Compound, System, Functional, Remark, Quadrupole coupling C_Q of ¹⁷O [MHz]
amorphous InGaZnO4, "O atom (bonded to 1 Ga and 2 Zn; to 2 Ga and 1 Zn without the defect; 1.70 Å from the defect) at an O vacancy holding one H (charge +1; as H on metal; the missing O was bonded to 2 Ga and 2 Zn; nearest metals Zn at 1.7 Å, Ga at 1.7 Å, Ga at 2.3 Å, Zn at 2.6 Å and Zn at 3.6 Å)", HSE06 on r²SCAN geometries, such values missed their lab check; a learned potential made the glass, 4.03